formula	space group	case	functional	remark	result
one Pb atom on a free-standing pristine ZrS2 monolayer with the octahedral 1T structure	-	at the site where it adsorbs	r2SCAN+rVV10	-	Bader charge on the Pb atom 1.08 e; shortest Pb–S distance d_min 2.68 angstrom; shortest Pb–Zr distance d_min 3.50 angstrom
gaseous MnCp2⁻	-	singlet, anion of: bis(cyclopentadienyl)manganese	ωB97X-D3(BJ)	-	zero-point energy 4.561 eV
diamond cubic Si	No. 227	iron in an interstitial position, neutral defect with 2 unpaired electrons, concentration 1 × 10²⁰ cm⁻³	r2SCAN + T-matrix and Boltzmann transport	this method missed its lab check; leaves out scattering by the defect's spin or reorientation	lattice contribution to thermal conductivity at 300 K including boundary scattering with L_b = 20 nm 14.0 W m-1 K-1; lattice contribution to thermal conductivity at 300 K including boundary scattering with L_b = 100 nm 27.5 W m-1 K-1; lattice contribution to thermal conductivity at 300 K including boundary scattering with L_b = 1000 nm 45.8 W m-1 K-1
the reaction 3 AlH3(N(CH3)3)(g) + MoF6(g) → Mo(s) + 3 AlHF2(g) + 3 N(CH3)3(g) + 3 H2(g)	-	-	rev-vdW-DF2	this method missed its lab check, putting depositions too far uphill	reaction energy (electronic) -5.13 eV; Gibbs reaction energy at 200 °C, all gases at 1 bar each -8.80 eV; Gibbs reaction energy at 300 °C, all gases at 1 bar each -9.50 eV; Gibbs reaction energy at 400 °C, all gases at 1 bar each -10.20 eV
Sb-doped SiGe (F-43m, 3.7×10²⁰ cm⁻³, 1.56% of Si sites substituted)	-	ordered alloy supercell, periodic charge-neutral doping, pristine r2SCAN lattice constants, SOC not included	TASK on r2SCAN geometries	the same calculation in HSE06 missed its lab check	Fermi level position above the VBM 1.229 eV; optical effective mass of the conduction electrons 0.326 m₀; unscreened plasma energy ħω_p 1.24 eV
[VO(OH)3](aq) + HF(aq) = [VOF(OH)2](aq) + H2O	-	-	PBE0-D3(BJ)/SMD//B3LYP-D4 with no outer waters	not checked against measurements, and ωB97M-V/SMD's mean absolute error on binding constants is 8.1 log units	log K_eq at 25 °C 4.4
amorphous Si3N4 with surface densities of 4.3 NH2 and 4.3 NH per nm²	-	(cyclopentadienyl)tris(dimethylamido)hafnium adsorbed on a full inhibitor layer of acetylacetone (enol) (bound by Hacac + NH2* → C5H7O2* + NH3; 3.4 per nm²), 1.16 nm² periodic slab model	r2SCAN+rVV10	not checked against measurements; one patch of a glass that a learned potential made; the slab has a lower form	E_ads of the molecule (negative = bound) -0.70 eV
reaction of aqueous HF with Si(GeH3)F2-H (a cluster model of SiGe) that breaks the Si-H bond	-	3 additional explicit water molecules, 1 M etchant, associative mechanism	ωB97M-V/C-PCM//B3LYP-D4	this method missed its lab check; the change with temperature is unreliable	lg(k/s⁻¹) per bond from Eyring theory at 80 °C and c(etchant) = 1 mol/L 2.6
monoclinic HfO2	No. 14	carbon–nitrogen complex (C_O–N_O), charge 0, spin 1/2, on the O site with 4 Hf at a mean 2.20 Å and the O site with 3 Hf at a mean 2.08 Å, about C1 symmetry, nucleus: Hf with 5 O at 2.02 to 2.40 Å, 1 N at 2.09 Å and 1 C at 2.17 Å, 2.17 Å from the atom with the most spin	hybrid DFT (HSE06)	this charge is never the stable one; the isotropic part lacks core polarization	isotropic component of the ¹⁷⁷Hf hyperfine tensor -11.3 MHz; ¹⁷⁷Hf anisotropic hyperfine parameter b (A∥ = a + 2b) 0.35 MHz
Sc3SnB	Pm-3m	r2SCAN structure	LAK + Boltzmann transport with a constant mean free path	not checked against measurements	three-axis average of the transverse orbital MR at a field-mean free path product of 100 T nm 8.1 %; three-axis average of the transverse orbital MR at a field-mean free path product of 1000 T nm 170 %; orbital contribution to the longitudinal magnetoresistance at Bλ = 100 T nm, averaged over x, y and z 4.1 %; orbital contribution to the longitudinal magnetoresistance at Bλ = 1000 T nm, averaged over x, y and z 45 %
InGaZnO4 in the amorphous phase	-	Zn atom (bonded to 4 O at 1.92 to 2.10 Å), defect-free, melt-quenched sample 8	DFT (r2SCAN)	such values missed their lab check; a learned potential made the glass	⁶⁷Zn NMR quadrupolar coupling parameter C_Q 28.0 MHz; asymmetry η_Q of the quadrupole coupling tensor 0.52
baddeleyite (ZrO2)	-	carbon atom occupying a zirconium lattice site	DD-RSH-CAM	this charge state isn't settled	nearest-neighbour C–O distance, charge state +4 1.26 angstrom; Δr(C) from the lattice site, q = +4 1.30 angstrom; nearest-neighbour C–O distance, charge state +1 1.26 angstrom; Δr(C) from the lattice site, q = +1 1.36 angstrom; nearest-neighbour C–O distance, charge state 0 1.26 angstrom; Δr(C) from the lattice site, q = 0 1.34 angstrom